bare (110) face of RuAl, surface Ru atom (bonded to 6 Al and 4 Ru, and to 2 C of the adsorbate; 0.2 Å above the adsorbate-free surface's top heavy atom; one of 2 alike) beside intact adsorbed phenol, coverage 1.00 per nm² by r²SCAN on r²SCAN+rVV10 geometries -> Ru Bader charge (ground state) -1.42 e, Ru Bader charge (core-hole state, incl. hole charge) -1.33 e, initial-state Ru 3d5/2 CLS range over like atoms (max − min) 0.06 eV